With binary-encounter-Bethe (BEB) theory on G0W0 levels//ωB97X-D3(BJ), we obtain for gaseous HfO2 (name: hafnium dioxide) (remark: not checked against measurements) a total electron ionization (EI) cross-section maximum of 9.31 Å² and an electron ionization (EI) cross-section peak energy of 78 eV.
Calculations on gaseous SnH2(OMe)2 (name: dihydridodimethoxotin) with binary-encounter-Bethe (BEB) theory on Hartree-Fock orbitals with an ωB97M-V threshold (remark: this method missed its lab check) yield a total electron ionization (EI) cross-section maximum of 13.1 Å².
Calculations on gaseous SeF6 (name: selenium hexafluoride) with binary-encounter-Bethe (BEB) theory on Hartree-Fock orbitals with an ωB97M-V threshold (remark: this method missed its lab check; its ionization threshold is unsure) yield a total electron ionization (EI) cross-section maximum of 8.15 Å².
With binary-encounter-Bethe (BEB) theory on G0W0 levels//ωB97X-D3(BJ), we obtain for gaseous ZnEtBr (name: bromo(ethyl)zinc) (remark: this method missed its lab check) a total electron ionization (EI) cross-section maximum of 13.3 Å².